Crystal  Space group  Method  Remark  Magnetic moment [μB/atom]
Au3K2O8Si4  No. 47  r2SCAN  -  0.00
Ac-Ni-Zn compound AcNiZn  No. 62  r2SCAN  -  0.00
HgZr5N4 (mercury zirconium nitride)  No. 166  revTPSS  -  0.00
Cs4AsO3  P-3m1  r2SCAN+rVV10  the magnetic order is undecided  0.06
Mg13Hg4Al12  I-43m  r2SCAN  -  0.00
CsMoTcO7 (cesium molybdenum technetium oxide)  No. 58  r2SCAN+U+rVV10  -  0.00
titanite-type CaO5Si2  No. 15  r2SCAN  -  0.00
CaPd2O5  Pbam  r2SCAN  -  0.00
Ta-Co-Ni compound TaCoNi2  No. 38  r2SCAN  -  0.00
FSi3Sr5  No. 140  r2SCAN  -  0.11
LaFe3Si2 (lanthanum iron silicide)  No. 191  r2SCAN  -  0.00
Lu2Co2I (lutetium cobalt iodide)  No. 194  r2SCAN  -  0.57
Sc4Ti9C11 (scandium titanium carbide)  No. 166  r2SCAN  -  0.00
K-Pd-Hg compound K3Pd8Hg  No. 160  r2SCAN  -  0.00
O2P6Sr11  No. 72  r2SCAN  -  0.00
AsO7RbSi2  No. 84  r2SCAN+rVV10  -  0.00
Ti2AuB (titanium gold boride)  No. 63  r2SCAN  -  0.00
Ag3ZrO6  R-3  r2SCAN  the magnetic order is undecided  0.05
B6NpO12  No. 1  r2SCAN+rVV10  the magnetic order is undecided  0.00
Mg-Ru-Al compound Mg2Ru3Al2  No. 139  r2SCAN  -  0.00
Ba5Hg3O (barium mercury oxide)  No. 140  r2SCAN+rVV10  -  0.01
enargite-type Cu3PS4  -  r2SCAN  -  0.00
AgHgMgS4Tl  No. 82  r2SCANh  -  0.00
W(AsO3)(AsO4)  P3  r2SCAN+U  -  0.00
Sr2TeSe5  Cmm2  r2SCAN  -  0.00
Bi2GeTe5  No. 2  r2SCAN+rVV10  -  0.00
Hg2ZnS3 (mercury zinc sulfide)  No. 36  r2SCAN+rVV10  -  0.00
TeO2  Ia-3  r2SCAN  -  0.00
MgMoS4  P-42m  vdW-DF3-opt2  -  0.00
GeSi  P21  r2SCAN  -  0.00
AgTa4S8  P3m1  r2SCAN  the magnetic order is undecided  0.00
NaSr2BiTe (sodium strontium bismuth telluride)  No. 129  r2SCAN+rVV10  -  0.00